Simulation summary

[r2SCAN+U] zirconium vanadium oxide (ZrVO4) (P2/c), (11-1) slab: γ_surf = 1.01 J m-2
[r2SCAN] NaOCN (R3m): depth of the hole polaron level = 1.60 eV, energy gain upon hole self-trapping = 0.63 eV
[r2SCAN+rVV10] Si(CN2)2 (Pn-3m), (111) surface (remark: perhaps lowered by a distortion): γ_surf = 0.95 J m-2
[r2SCAN] indium aluminum phosphide (InAl26P27) (F-43m), (110) slab: IP = 5.95 eV
[r2SCAN+DMFT at 600 K with a fixed double counting, paramagnetic] hafnium manganese germanide (Hf2Mn3Ge) (P6_3/mmc), double counting: fixed, kelvin: 600: paramagnetic DMFT band gap = 0.0 eV
[r2SCAN+rVV10, against HSE06's band edges] AsS2 (P2_1), C atom occupying a S lattice site: donor ionization energy ΔE_D from the conduction band edge = 1.79 eV, acceptor ionization energy = 1.66 eV, min(E_T − E_V, E_C − E_T) for the deepest defect level = 0.40 eV
[r2SCAN+rVV10] calcium tin bromide (Ca2SnBr6) (R-3m), (0001) slab: IP = 6.55 eV
[r2SCAN] Na2CuTaSe4 (Fddd): net magnetization = 0.00 Bohr magnetons per atom